Calculated properties

Crystal  Symmetry  Method  Result
Y2In5Sn  Pbam  r2SCAN  yttrium electric field gradient (V_zz) 0.67 ×10²¹ V/m²; EFG asymmetry (Y) 0.15; tin electric field gradient (V_zz) 21.2 ×10²¹ V/m²; EFG asymmetry (Sn) 0.11
C14H18Fe  P-1  r2SCAN+rVV10  opposite-spin valence band edge below the VBM 0.08 eV; energy separation between the spin-up and spin-down conduction band minima 0.11 eV